{"formula": "thermal ALD of Ru on Ru(0001) from Ru(dmpd)2, then O3, then H2", "case": "doses: 10 Pa for 2 s then 100 Pa for 10 s then 100 Pa for 10 s, with 5 s purges, dmpd: 2,4-dimethylpentadienyl", "xc": "a mean-field microkinetic model on rev-vdW-DF2 (worse than guessing on published processes)", "remark": "this model missed its lab check; the model has no sink for the precursor's carbon, so any that stays limits growth; no growth of Ru; that may be false, as this functional puts deposition too far uphill", "net GPC (Ru, 200 °C) [atoms/nm²]": 0.081}